Simulation summary

## bare (0001) surface of α-Al2O3, ordered monolayer of the carboxylic acid C7H5F9O2 (R-COOH → RCOO* + H*, R = 1H,1H,2H,2H-perfluorohexyl, H* on a surface anion), 2.04 molecules per square nanometre, with 2 in the computational cell
optB88-vdW on rev-vdW-DF2 geometries results
remark: this kind of calculation missed its lab check; such changes were mostly too negative; includes a rearrangement of the surface; a surface atom has sunk, which raises the work function, and another form may be as low
work function change upon coating (vacuum level shift, no band bending): -0.31 eV

## clean Al(111), ordered monolayer of the carboxylic acid C9H18O2 (R-COOH → RCOO* + ½ H2, R = octyl), 4.15 molecules per square nanometre, with 2 in the computational cell
r2SCAN+rVV10 on rev-vdW-DF2 geometries results
remark: this kind of calculation missed its lab check; such changes were mostly too negative; a thicker slab binds a little more weakly
work function change upon coating: -1.79 eV

## uncovered (110) surface of TiO2 with the rutile structure, ordered monolayer of the thiol C6H6S (R-SH → RS* + H*, R = phenyl, H* on a surface anion), 5.23 molecules per square nanometre, with 2 in the computational cell
BEEF-vdW on rev-vdW-DF2 geometries results
remark: this kind of calculation missed its lab check; sensitive to the slab's thickness; such changes were mostly too negative; not every molecule is bonded to the surface; protons moved, so the layer isn't quite the equation's product
work function change upon coating (vacuum level shift, no band bending): -0.56 eV

## clean h-La2O3(0001) surface, ordered monolayer of the sulfonic acid C6H6O3S (R-SO3H → RSO3* + H*, R = phenyl, H* on a surface anion), 2.99 molecules per square nanometre, with 2 in the computational cell
rev-vdW-DF2 results
remark: this kind of calculation missed its lab check; such changes were mostly too negative; includes a rearrangement of the surface
work function change upon coating (vacuum level shift, no band bending): -1.69 eV